First-principles data

monoclinic hafnium dioxide, interstitial Rh, N↑ − N↓ equivalent to 1 μB at q = 0 and 0 μB at q = -1 by r2SCAN (remark: one charge is never the lowest (negative U)) => mass-weighted displacement ΔQ between the charge states (0/-1) 8.62 amu^½ Å, largest displacement of an atom between the charge states (0/-1) 0.74 Å
diamond cubic elemental silicon, substitutional Co impurity, N↑ − N↓ equivalent to 2 μB at q = -1 and 3 μB at q = -2 by DD-r2SCAN => mass-weighted displacement ΔQ between the charge states (-1/-2) 1.60 amu^½ Å, largest displacement of an atom between the charge states (-1/-2) 0.09 Å